Calculated properties

cubic Ca-Ta-Fe compound CaTaFe4 (space group F-43m, cubic), Fe_Ta^{0} defect, 24-atom cell
functional: GGA-PBEsol
density of states N(E) averaged over approximately EF ± 0.4 eV: 0.855 states/eV per atom
spin polarization P close to the Fermi level: 0.12 %
total magnetic moment per cell: 26.99 μB
largest atomic spin magnetic moment: 2.790 μB

RbCd4As3 (space group C2/m)
functional: GGA-PBE
density of states N(E) averaged over approximately EF ± 0.4 eV: 0.071 states/eV per atom

trigonal VSi3C4 (space group P3m1, trigonal), P_C defect (site 3 of 4), 1 in 16
functional: GGA-PBEsol
density of states N(E) averaged over approximately EF ± 0.4 eV: 0.332 states/eV per atom
spin polarization P close to the Fermi level: 24.10 %
largest atomic spin magnetic moment: 0.734 μB

ordered In2Te2.5S0.5, 2D sheet
functional: GGA-PBE
density of states N(E) averaged over approximately EF ± 0.4 eV: 0.328 states/eV per atom

MnFeP2Te6, sheet
functional: GGA-PBEsol
remark: doubtful
density of states N(E) averaged over approximately EF ± 0.4 eV: 0.613 states/eV per atom
spin polarization P close to the Fermi level: -4.10 %
largest atomic spin magnetic moment: 3.582 μB

Sb2AsS2 (space group C2/m), neutral As interstitial, 30-atom cell
functional: r²SCAN
density of states N(E) averaged over approximately EF ± 0.4 eV: 0.122 states/eV per atom

rhombohedral tantalum niobium carbide (TaNb3C3) (space group R3m, rhombohedral), V_Ta^{0} defect, under +1.5% of biaxial strain in the (0001) plane (on the ordered crystal's own axes), 28-atom cell
functional: r²SCAN
density of states N(E) averaged over approximately EF ± 0.4 eV: 0.488 states/eV per atom

trigonal Nb2TaCN2 (space group P3m1, trigonal), Zr_Nb defect (next to 3 C and 3 N), 1 in 8
functional: GGA-PBE
density of states N(E) averaged over approximately EF ± 0.4 eV: 0.439 states/eV per atom